Computed values

| Compound | Symmetry | Functional | Result |
|---|---|---|---|
| monoclinic BiAsN | C2/m | r²SCAN+rVV10 | smallest nitrogen–nitrogen separation d_min 1.10 Å; minimum Bi–As interatomic distance 2.73 Å |
| beta-Th | - | r2SCAN | smallest thorium–thorium separation d_min 3.48 Å |
| monoclinic K2PuSnBr8 | P2/m | r²SCAN+rVV10 | minimum Pu–Br interatomic distance 2.77 Å; minimum Sn–Br interatomic distance 2.77 Å; minimum K–Br interatomic distance 3.15 Å |
| orthorhombic ordered Mg0.5Zn0.5Al | Pnma | r2SCAN | minimum Zn–Al interatomic distance 2.58 Å; minimum Mg–Zn interatomic distance 2.67 Å |
| tetragonal Fe8Ge | I4/mmm | r2SCAN | smallest iron–iron separation d_min 2.45 Å; minimum Fe–Ge interatomic distance 2.46 Å |
| rhombohedral LaMg2Pd4Al | R-3m | r2SCAN | minimum Pd–Al interatomic distance 2.53 Å; minimum Mg–Pd interatomic distance 2.63 Å; minimum La–Pd interatomic distance 3.16 Å |
| tetragonal MgNiSi | P4/nmm | r2SCAN | minimum Ni–Si interatomic distance 2.31 Å; minimum Mg–Ni interatomic distance 2.75 Å |
| monoclinic Ba2Ag5Zn4 | C2/m | r2SCAN | smallest zinc–zinc separation d_min 2.45 Å; minimum Ag–Zn interatomic distance 2.62 Å; minimum Ba–Zn interatomic distance 3.41 Å |
| Sr2Pd4ZnSb3 | P-4m2 | r2SCAN | minimum Pd–Sb interatomic distance 2.62 Å; minimum Pd–Zn interatomic distance 2.62 Å; minimum Sr–Pd interatomic distance 3.47 Å |
| rhombohedral La6HfO12 | R-3 | r2SCAN | minimum Hf–O interatomic distance 2.12 Å; minimum La–O interatomic distance 2.37 Å |
| orthorhombic Ba3Ag3In2 | Cmcm | r2SCAN | minimum Ag–In interatomic distance 2.89 Å; minimum Ba–Ag interatomic distance 3.43 Å |
| Ca2RuAgN | P4/mmm | r2SCAN | minimum Ru–N interatomic distance 1.88 Å; minimum Ca–N interatomic distance 2.52 Å; minimum Ca–Ag interatomic distance 3.15 Å |
| orthorhombic Hf2TiN2 | Pnma | r2SCAN | minimum Ti–N interatomic distance 2.02 Å; minimum Hf–N interatomic distance 2.20 Å |
| hexagonal YMn6Ga2Sn4 | P6/mmm | r2SCAN | minimum Mn–Ga interatomic distance 2.62 Å; minimum Mn–Sn interatomic distance 2.89 Å; smallest tin–tin separation d_min 2.93 Å; minimum Y–Sn interatomic distance 3.00 Å |
| trigonal Sr2LaIr | P3m1 | r2SCAN | minimum La–Ir interatomic distance 2.79 Å; minimum Sr–Ir interatomic distance 3.07 Å; minimum Sr–La interatomic distance 3.96 Å |
| La4Ag3Au | P4/mmm | r2SCAN | minimum La–Au interatomic distance 3.25 Å; minimum La–Ag interatomic distance 3.28 Å |
| orthorhombic K3Co2Cl2F5 | Imm2 | r²SCAN+U | minimum Co–F interatomic distance 2.01 Å; minimum Co–Cl interatomic distance 2.41 Å; minimum K–F interatomic distance 2.83 Å |
| Tl6SeO12 | R-3 | r2SCAN | minimum Se–O interatomic distance 1.83 Å; minimum Tl–O interatomic distance 2.11 Å |
| tetragonal CoGaRhO4 | P4122 | r²SCAN+U | minimum Co–O interatomic distance 1.99 Å; minimum Ga–O interatomic distance 1.99 Å; minimum Rh–O interatomic distance 2.05 Å |
| Pb2O(OH)I | C2/m | r²SCAN+rVV10 | minimum O–H interatomic distance 0.97 Å; minimum Pb–O interatomic distance 2.26 Å; minimum H–I interatomic distance 2.55 Å |
| monoclinic C14H12Cl4Sn | C2/c | r²SCAN+rVV10 | minimum C–H interatomic distance 1.08 Å; smallest carbon–carbon separation d_min 1.39 Å; minimum C–Cl interatomic distance 1.74 Å; minimum Sn–C interatomic distance 2.17 Å; minimum Sn–Cl interatomic distance 2.41 Å |
| hexagonal SrIr3Si2 | P6/mmm | r2SCAN | minimum Ir–Si interatomic distance 2.44 Å; minimum Sr–Si interatomic distance 3.28 Å |
| orthorhombic La2Cu4Al5 | Fmmm | r2SCAN | minimum Cu–Al interatomic distance 2.47 Å; minimum La–Cu interatomic distance 3.12 Å |
| PtAu2Sn2Ge2 | C2/m | r2SCAN | minimum Pt–Ge interatomic distance 2.52 Å; minimum Au–Ge interatomic distance 2.60 Å; minimum Pt–Sn interatomic distance 2.70 Å |
| rhombohedral Ba6PdPt2Au | R3 | r2SCAN | minimum Ba–Pt interatomic distance 3.16 Å; minimum Ba–Pd interatomic distance 3.19 Å; minimum Ba–Au interatomic distance 3.30 Å |
| hexagonal BaPt5 | P6/mmm | r2SCAN | smallest platinum–platinum separation d_min 2.69 Å; minimum Ba–Pt interatomic distance 3.22 Å |
| HfCr2CP | Cmcm | r2SCAN | minimum Cr–C interatomic distance 1.86 Å; minimum Cr–P interatomic distance 2.28 Å; minimum Hf–C interatomic distance 2.46 Å |
| Rb2ScPuS4 | P2/m | r²SCAN+rVV10 | minimum Sc–S interatomic distance 2.63 Å; minimum Pu–S interatomic distance 2.79 Å; minimum Rb–S interatomic distance 3.24 Å |
| monoclinic Ca2MnIrO6 | C2/m | r²SCAN+U | minimum Mn–O interatomic distance 1.93 Å; minimum Ir–O interatomic distance 1.96 Å; minimum Ca–O interatomic distance 2.26 Å |
| Na3LiRuO5 | P-1 | r2SCAN | minimum Ru–O interatomic distance 1.83 Å; minimum Li–O interatomic distance 1.98 Å; minimum Na–O interatomic distance 2.25 Å |
| ZnSbI | Cmcm | r²SCAN+rVV10 | minimum Zn–Sb interatomic distance 2.62 Å; minimum Zn–I interatomic distance 2.66 Å |
| C22H22Cl2CuN2O8S2 | P-1 | r²SCAN+rVV10 | minimum H–C interatomic distance 1.08 Å; minimum N–C interatomic distance 1.32 Å; smallest carbon–carbon separation d_min 1.37 Å; minimum O–Cl interatomic distance 1.44 Å; minimum C–S interatomic distance 1.76 Å; minimum N–Cu interatomic distance 2.01 Å |